DFT results

Q: What does DFT (PBE) give for PrSbTe (I4/mmm)?
A: The crystal density is 7.00 g/cm3, the ΔE vs. competing phases is 17 meV atom⁻¹ and the N(EF) is 0.23 per eV per atom.

Task: estimate the r2SCAN meta-GGA result for hexagonal MgZrS2 (P63/mmc, No. 194).
Answer: crystal density 4.25 g/cm3, ΔE vs. competing phases 107 meV atom⁻¹ and crystal binding energy relative to isolated atoms 4.99 eV/atom

Task: estimate the r²SCAN+rVV10 result for cubic CsRbNaSb (F-43m, No. 216).
Answer: crystal density 4.04 g/cm3, ΔE vs. competing phases 26 meV atom⁻¹ and crystal binding energy relative to isolated atoms 1.92 eV/atom

Q: What does r2SCAN meta-GGA give for orthorhombic OsOF3 (Aem2, No. 39)?
A: The crystal density is 6.75 g/cm3, the ΔE vs. competing phases is 20 meV atom⁻¹ and the crystal binding energy relative to isolated atoms is 4.45 eV/atom.

Task: estimate the r²SCAN+rVV10 result for monoclinic FeMoCl6 (Cc, No. 9).
Answer: crystal density 3.26 g/cm3, ΔE vs. competing phases -16 meV atom⁻¹ and crystal binding energy relative to isolated atoms 3.57 eV/atom

Q: What does r²SCAN+U give for triclinic Ba5Ni5F29 (P1, No. 1)?
A: The crystal density is 4.67 g/cm3 and the ΔE vs. competing phases is 32 meV atom⁻¹.

Experiment gives MoOCl3 (monoclinic, P21/c) a density of 3.151 g/cm³ (single crystal, X-ray density, X-ray diffraction).
Q: What does DFT (PBE) give for tetragonal MoOCl3 (P42nm, No. 102)?
A: The crystal density is 2.51 g/cm3, the ΔE vs. competing phases is -18 meV atom⁻¹ and the crystal binding energy relative to isolated atoms is 3.97 eV/atom.

Task: estimate the DFT (PBE) result for HfIr3 (Pm-3m).
Answer: crystal density 20.07 g/cm3, ΔE vs. competing phases -207 meV atom⁻¹, crystal binding energy relative to isolated atoms 7.88 eV/atom and N(EF) 0.75 per eV per atom

Q: What does r2SCAN meta-GGA give for monoclinic FeCo3Pt (Cm, No. 8)?
A: The crystal density is 11.73 g/cm3, the ΔE vs. competing phases is 94 meV atom⁻¹, the crystal binding energy relative to isolated atoms is 4.99 eV/atom and the N(EF) is 0.75 per eV per atom.

Q: What does DFT (PBE) give for rhombohedral MnPdF6 (R-3, No. 148)?
A: The crystal density is 4.26 g/cm3, the ΔE vs. competing phases is -35 meV atom⁻¹ and the crystal binding energy relative to isolated atoms is 3.71 eV/atom.

In experiments on LiVO2 (Fd-3m), the density is 4.23 g/cm³ (high-pressure form, cubic, single crystal).
Task: estimate the r2SCAN meta-GGA result for cubic LiVO2 (Fd-3m, No. 227).
Answer: crystal density 4.29 g/cm3 and crystal binding energy relative to isolated atoms 5.53 eV/atom

Q: What does r2SCAN meta-GGA give for chalcopyrite In0.5Al0.5As (I-42d, No. 122)?
A: The crystal density is 4.76 g/cm3, the ΔE vs. competing phases is 2 meV atom⁻¹ and the crystal binding energy relative to isolated atoms is 3.44 eV/atom.